Calculated properties

formula & space group & case & functional & remark & result \\
\hline
gas-phase conversion of SiCl(CH$_3$)$_2$(OH) to SiCl(CH$_3$)(OH)$_2$ via protonolysis by H$_2$O with release of CH$_4$ & - & - & CCSD(T)//ωB97X-D3(BJ) & the same calculation in ωB97M-V missed its lab check on activation energies & activation enthalpy at 298 K (from separated reactants, singlet path) 170.0 kJ/mol \\
Ta$_2$N & P$\bar{3}$1m, no. 162 & helium interstitial (He$_\text{i}$), most stable site, He next to 3 Ta and 3 N & r²SCAN & - & Bader charge of He -0.14 e; Bader volume of He 3.7 Å³ \\
bare rutile TiO2(110) & - & etch step *OH + *OH → *O + H2O(g) (H2O forming from OH and a neighbouring OH; once the site has reacted with 2 HCl), 1.15 nm² cell & rev-vdW-DF2//r2SCAN+rVV10 & not checked against measurements; a better way to the gas may need less; sensitive to the slab's thickness & desorption energy of the gaseous product 1.49 eV \\
gas-phase conversion of Hf(CH$_3$O)$_4$ to Hf(NH$_2$NH)(CH$_3$O)$_3$ via protonolysis by N$_2$H$_4$ with release of CH$_3$OH & - & - & transition-state theory with Eckart tunneling on r2SCAN-D4//ωB97X-D3(BJ) & the same calculation in ωB97M-V missed its lab check on rates & log10 of the rate constant in cm³ molecule⁻¹ s⁻¹ (100 °C, high-pressure limit) -14.6; log10 of the rate constant in cm³ molecule⁻¹ s⁻¹ (200 °C, high-pressure limit) -14.0; log10 of the rate constant in cm³ molecule⁻¹ s⁻¹ (300 °C, high-pressure limit) -13.9; log10 of the rate constant in cm³ molecule⁻¹ s⁻¹ (400 °C, high-pressure limit) -13.8 \\